At the r2SCAN level, BaLa₂Ag [No. 99] shows a formation energy of -0.1 eV/atom.
According to r²SCAN+rVV10, Ba₂CuAsO [No. 11] has a formation energy of -1.6 eV/atom.
At the r2SCAN level, Ba3Mg7In2 [P2/m] shows a formation energy of -0.2 eV/atom.
According to r²SCAN+U, CoCr(PO₄)₂ [No. 11] has a formation energy of -2.2 eV/atom.